Simulation summary

Tl<sub>3</sub>PmSb<sub>2</sub>S<sub>6</sub> (C2/m, no. 12)
functional: r2SCAN+rVV10
mean atomic volume: 26.1 Å³ per atom

K<sub>2</sub>TiTeSe<sub>2</sub> (Cmcm, no. 63)
functional: r2SCAN+rVV10
mean atomic volume: 30.8 Å³ per atom

C<sub>20</sub>H<sub>15</sub>N<sub>2</sub>OP (P-1, no. 2)
functional: r2SCAN+rVV10
mean atomic volume: 10.2 Å³ per atom

YCo<sub>4</sub>B<sub>4</sub> (P4<sub>2</sub>/nmc, no. 137)
functional: DFT-r2SCAN
mean atomic volume: 9.6 Å³ per atom